| crystal | symmetry | case | method | remark | result |
|---|---|---|---|---|---|
| calcium- and zirconium-codoped wurtzite AlN, with 8.33% and 8.33% of cation sites occupied, respectively | - | (0001) film at +3% biaxial strain, one quasi-random Al40Ca4Zr4N48 cell, uniform polarization reversal through the layered hexagonal structure | r2SCAN+rVV10 | this method missed its lab check; real films switch at far lower fields | intrinsic coercive field from the maximum slope of the switching path, forward 19.1 MV/cm; intrinsic coercive field from the maximum slope of the switching path, backward 18.8 MV/cm |
| diffusion of the interstitial O along the coincidence interface of tetragonal MoSi2(110) with N-terminated TiN(111) | - | matched at 4:9 surface cells, rotated by 0.1°, TiN strained by 0.9% and 0.6% | PBEsol | the same calculation in r2SCAN missed its lab check; an idealized interface | energy barrier to migration along [-111] 1.45 eV; migration barrier in the plane, perpendicular to [-111] 1.45 eV; lowest-direction migration energy relative to bulk 0.58 eV; migration barrier in the easiest direction minus the bulk's, plus the segregation energy -2.79 eV |
| SiO2(101) (α-cristobalite, 4.9 single silanols/nm²) | - | band of the O-H stretch of hydrogen-bonded OH bonded to Si (one mode per cell) at the reacting site after the step O-HfCl3* + MeOH → O-HfCl2(OMe)* + HCl (earlier: HfCl4 binds at O-H and loses Cl as HCl), 1.6 nm² cell | PBEsol | not checked against measurements; the product may have lower forms; rough, from few k-points | in-plane IR intensity per cell (x + y) 1400 km/mol |
| non-crystalline In–Ga–Zn oxide with [In]:[Ga]:[Zn] = 1:2:1 | - | Ga atom (bonded to 4 O; 3.21 Å from the defect) at interstitial H (charge -1; as H on metal; nearest metals Zn at 1.6 Å, Ga at 1.9 Å, Ga at 3.0 Å, Ga at 3.1 Å and Ga at 3.2 Å) | r²SCAN | such values missed their lab check; a learned potential made the glass; usually not the lowest form at this charge | quadrupole interaction constant C_Q of the ⁷¹Ga nucleus -10.1 MHz; quadrupole asymmetry parameter η 0.79 |
| V | Im-3m | F migration by the interstitial mechanism, under 1 bar of F2, as if the solution stayed dilute and no compound formed | RPBE + harmonic transition-state theory on rescaled r2SCAN geometries and vibrations | not checked against measurements; run without spin, though r2SCAN would give the crystal moments; beyond the dilute limit, so only a formal value | base-10 logarithm of the permeability in atoms per meter per second at 100 °C 31.7; base-10 logarithm of the permeability in atoms per meter per second at 400 °C 25.5; base-10 logarithm of the permeability in atoms per meter per second at 800 °C 22.7 |
| gas-phase reaction ScCl3 + CH3CH2OH → Sc(CH3CH2O)Cl2 + HCl | - | - | collision-limit rate theory on ωB97M-V//ωB97X-D3(BJ) | this method missed its lab check on rates; no saddle was found, and the real rate may be far lower; the pair may be trapped as a complex | log10 of an upper limit on the rate constant (cm³ molecule⁻¹ s⁻¹) at 100 °C in the high-pressure limit -10.5; log10 of an upper limit on the rate constant (cm³ molecule⁻¹ s⁻¹) at 200 °C in the high-pressure limit -10.3; log10 of an upper limit on the rate constant (cm³ molecule⁻¹ s⁻¹) at 300 °C in the high-pressure limit -10.2; log10 of an upper limit on the rate constant (cm³ molecule⁻¹ s⁻¹) at 400 °C in the high-pressure limit -10.0 |
| OH-covered m-ZrO2(001) with 7.5 nm⁻² bridge-bonded OH, after one-for-one F-for-OH exchange of 0.9 OH nm⁻² | - | 1.07 nm² cell | r2SCAN+rVV10 | - | E_vac(modified) − E_vac(unmodified), each relative to the potential deep in the slab 0.13 eV |
| GaAs (gallium arsenide) | F-43m | O_As at the Ga core of the perfect 60° dislocation, Burgers vector 1/2⟨110⟩, line along ⟨110⟩, glide plane (111), core structure: glide set, with a 5/7 ring and a single period, one defect per 16.0 Å of line | r²SCAN | - | distance between O and its closest neighboring atom at the core, charge -1 1.90 angstrom; Löwdin atomic charge of O at the dislocation core (defect charge state -1) -0.69 e; distance r from the core center, most stable site, charge state -1 3.1 angstrom; excess Voronoi volume, in the undecorated dislocation core, of the lowest-energy site for defect charge -1 -5.9 % |
| HCHO* → CH2* + O* over Mo(110) carrying 1.1 PhMe/nm² | - | 1.75 nm² cell | RPBE//rev-vdW-DF2 | any barrier to entering the layer is left out | E_a,app (from the gas-phase reactant) -1.15 eV |
| gaseous Ru(O)H2 | - | name: dihydridooxoruthenium | binary-encounter-Bethe (BEB) theory on G0W0 levels//ωB97X-D3(BJ) | not checked against measurements | total ionization cross section at an incident electron energy of 70 eV 8.35 Å²; total ionization cross section at an incident electron energy of 100 eV 8.26 Å²; total ionization cross section at an incident electron energy of 200 eV 6.82 Å²; total ionization cross section at an incident electron energy of 500 eV 4.15 Å²; total ionization cross section at an incident electron energy of 1000 eV 2.56 Å² |
| RuO2 (ruthenium(IV) oxide) | P42/mnm | rutile-type structure, in tension along [001], other stresses relaxed | r²SCAN | this method missed its lab check; in r2SCAN an instability sets in before the peak | tensile σ_ideal (first true-stress peak) 58.2 GPa; ratio of theoretical strength to Young's modulus (σ_th/E) 0.133 |
| diffusive transport of carbon along the Σ5[001](310) symmetric tilt GB in tungsten (bcc) | - | - | RPBE | the same calculation in r2SCAN missed its lab check | relative energy of substitutional C, referenced to the most stable C state there 2.40 eV; relative energy of interstitial C, referenced to the most stable C state there 0.00 eV |